Computed values

With vdW-DF2, we obtain for In2AlN2As in Imm2 a density of states within about 0.4 eV of the Fermi energy of 0.045 states/eV per atom. Calculations on the point defect Ni(Zn) in N1 Sr3 Zn1 in R-3m (1 in every 7 substituted) with r²SCAN+rVV10 yield a density of states within about 0.4 eV of the Fermi energy of 0.683 states/eV per atom. Calculations on the point defect Bi(Se) in Cu3 Sb1 Se4 in P-43m (1 in every 16 substituted) with r2SCAN yield a density of states within about 0.4 eV of the Fermi energy of 0.417 states/eV per atom. With PBEsol+DMFT, we obtain for a (001) slab of Cu1 O8 P2 Sr2 in C2/m (t_film = 6.3 Å) (remark: not the ground state) a largest local d moment surviving at long times in the paramagnet of 0.856 μB and a maximum short-time (τ = 0) d-shell moment of 0.937 μB. With PBEsol, we obtain for a (010) slab of C1 Ge1 Si1 in Cm (t_film = 8.3 Å) a density of states within about 0.2 eV of the Fermi energy of 0.231 states/eV per atom. With r2SCAN, we obtain for the (111) surface of SrTl3 in Pm-3m (14.1 Å film) a workfunction of 3.3 eV. Calculations on the point defect B(Al) in orthorhombic AgAlO2 (1 in every 8 substituted) with HSE06 (remark: doubtful: it includes the strain energy of another functional's geometry) yield a substitution energy of 2.0 eV. Calculations on a (110) slab of N5 Ta1 Y4 in I4 (t_film = 15.8 Å) with HSE06 yield a calculated Eg of 0.0 eV. With HSE12s, we obtain for the point defect V(Co)^{0} (16-fold site) in Co5 Nb1 in F-43m (24 atoms/cell) a density of states within about 0.4 eV of the Fermi energy of 0.313 states/eV per atom, a spin polarisation in the vicinity of the Fermi level of -7.34 %, a total spin moment per cell of 29.94 μB and a maximum spin magnetic moment on a single atom of 2.106 μB. With HSE06, we obtain for Pb3 S2 Te3 Zn2 in Cm a shortest interatomic distance of 2.269 Å. With HISS, we obtain for a (100) slab of As1 Ga5 N2 P2 in Imm2 (t_film = 5.5 Å) a calculated Eg of 1.0 eV. With HSE06, we obtain for the point defect Ca(i)^{0} in Ba4 Ca5 in I4/mmm (27 atoms/cell) a density of states within about 0.4 eV of the Fermi energy of 1.215 states/eV per atom.